When ZrTiNb2N2 [Pm] (on the lattice of ZrTiMo2N2) is calculated with hybrid DFT (HSE06), the computed band gap Eg is 0.0 eV.
We ran SCAN0 on CsN3 [R-3m] and found that its computed band gap Eg is 5.9 eV.
When Cu2Ga2SeSTe2 [C2] is calculated with DFT-PBEsol, the computed band gap Eg is 0.2 eV.
We ran DD-r2SCANH on Pb2Hg4Se3S3 [P1] and found that its computed band gap Eg is 1.9 eV.
When Tl2BaSn2Te4 [C2/m] (-1.5% uniaxial strain along [010]) is calculated with DFT-PBEsol (remark: doubtful: the gap is so narrow that the bands may be crossed or inverted), the computed band gap Eg is 0.1 eV.
When monoclinic WO3 [P2_1/c] is calculated with B3LYP, the computed band gap Eg is 3.0 eV. Measurements on it find a band gap of 2.7 eV (indirect).
We ran hybrid DFT (HSE06) on Ac4Se3STe2 [Cm] (-0.5% uniaxial strain along [010]) and found that its computed band gap Eg is 2.7 eV.
We ran rSCAN on Rh2CuGe [Fm-3m] and found that its computed band gap Eg is 0.0 eV.
When InAl2NAs2 [I-4m2] (+3% biaxial strain in the (001) plane) is calculated with TPSSh, the computed band gap Eg is 0.6 eV.
When Ti2Rh4SiGe [Cmmm] (+1.5% biaxial strain in the (001) plane) is calculated with OFR2, the computed band gap Eg is 0.0 eV.
We ran DD-RSH-CAM on Sr2CdO3 [P-3m1] (on the lattice of Ca2CdO3) and found that its computed band gap Eg is 5.5 eV.
When Ag4IClBr2 [I-4] is calculated with DFT (LDA), the computed band gap Eg is 1.1 eV.
When Ta2Sn [P6_3/mmc] is calculated with HSEsol+SOC, the computed band gap Eg is 0.0 eV.
When rock-salt GaTe (+4.5% shear strain between [001] and [110]) is calculated with DFT (r2SCAN), the computed band gap Eg is 0.0 eV. When unstrained GaTe (monoclinic, C2/m) is measured, the band gap is 1.7 eV.
When Li2PbGeSe2S2 [Fmm2] is calculated with GW (G0W0 from r2SCAN) (remark: doubtful: the result may have an error that comes from the set-up or the analysis), the computed band gap Eg is 2.6 eV.
When KRhO2 [Fd-3m] is calculated with TPSS, the computed band gap Eg is 1.6 eV.
We ran MS2 on Zn3Se2Te [Imm2] (-3% biaxial strain in the (001) plane) and found that its computed band gap Eg is 1.3 eV.
When HfTiPtS6 [P3m1] is calculated with HSE12, the computed band gap Eg is 1.3 eV.
We ran HSE12s+SOC on Zr2CuAs4 [P-4m2] and found that its computed band gap Eg is 0.0 eV.
When In4GaAsSb4 [Imm2] (at 4.5 GPa) is calculated with PBE0, the computed band gap Eg is 1.2 eV.
When ZnFeP2O7 [P1] is calculated with DFT (r2SCAN), the computed band gap Eg is 1.3 eV.
When AlZrZnSn [Pmmm] is calculated with HSEsol, the computed band gap Eg is 0.0 eV.
When HgPbF6 [R-3] is calculated with DD-RSH-CAM, the computed band gap Eg is 5.7 eV.
When KCoS2 [R3m] is calculated with hybrid DFT (HSE06), the computed band gap Eg is 2.2 eV.
We ran DD-r2SCANH on Hf3TiRh4Bi4 [P-43m] and found that its computed band gap Eg is 1.1 eV.
When Ca2SnSe2S [Imm2] (+2.25% biaxial strain in the (001) plane, other dimensions held) is calculated with TPSSh, the computed band gap Eg is 1.9 eV.
We ran hybrid DFT (HSE06) on Rh2Pd3 [I4/mmm] (on the lattice of Rh2Ni3) and found that its computed band gap Eg is 0.0 eV.
When ordered MgSe0.25Te0.75 [I-42m] (-0.8% biaxial strain in the (001) plane) is calculated with DFT (LDA), the computed band gap Eg is 2.2 eV.
When Rb4PdPtH4 [Cmmm] (on the lattice of Cs4PdPtH4) is calculated with DFT-PBEsol, the computed band gap Eg is 1.0 eV.
We ran hybrid DFT (HSE06) on ilmenite LiNbO3 (+1% biaxial strain in the (0001) plane, other dimensions held) and found that its computed band gap Eg is 5.5 eV. Measurements on unstrained LiNbO3 (trigonal, R3c) find a band gap of 4.0 eV.
When SnN2 [Pa-3] is calculated with DFT (LDA), the computed band gap Eg is 1.2 eV.
We ran DD-r2SCANH on Na3AuTe2 [R-3c] and found that its computed band gap Eg is 3.4 eV.